{"formula": "AgRh3Sr2Sb4", "sg": "#115", "case": "neutral rhodium antisite on the antimony site (site 2 of 3), 30-site supercell, all Δμ = 0 relative to the elemental phases", "xc": "r2SCAN+SOC", "remark": "doubtful: it includes the strain energy of another functional's geometry", "defect formation energy [eV]": 1.41}
{"formula": "InAl3AsSb3", "sg": "Pm", "case": "neutral In vacancy, 32-atom cell, from the pure elements", "xc": "r2SCAN", "remark": "doubtful", "defect formation energy [eV]": 2.53}
{"formula": "La4SSe5", "sg": "Immm", "case": "neutral Se vacancy (site 1 of 2), 30-atom cell, from the pure elements", "xc": "MACE-MPA-0 (machine-learned potential)", "defect formation energy [eV]": 3.44}
{"formula": "Ag5Se", "sg": "#189", "case": "neutral silver-site vacancy (next to 9 Ag and 3 Se), supercell of 36 atoms, under silver-rich conditions", "xc": "HSE06", "remark": "doubtful: it includes the strain energy of another functional's geometry", "defect formation energy [eV]": 0.08}
{"formula": "NbSi3C4", "sg": "Pm", "case": "neutral C-on-Si antisite (site 1 of 6), 32-atom cell, from the pure elements", "xc": "PET-MAD-S 1.6 (machine-learned potential)", "defect formation energy [eV]": 4.87}
{"formula": "Sn2CdI6", "sg": "#12", "case": "neutral iodine-site vacancy (next to 2 Cd and 1 Sn), 27-site supercell, all Δμ = 0 relative to the elemental phases", "xc": "PET-OMAD-S (machine-learned potential)", "remark": "doubtful: it includes the strain energy of another functional's geometry", "defect formation energy [eV]": 2.19}
{"formula": "Nb2MoGa2", "sg": "P4/mbm", "case": "neutral O interstitial, 30-atom cell, from the pure elements", "xc": "HSE06", "remark": "doubtful: it includes the strain energy of another functional's geometry", "defect formation energy [eV]": -2.09}
{"formula": "AgPt3Mo4", "sg": "#35", "case": "neutral molybdenum antisite on the silver site, 32-site supercell, all Δμ = 0 relative to the elemental phases", "xc": "MACE-MPA-0 (machine-learned potential)", "defect formation energy [eV]": -0.95}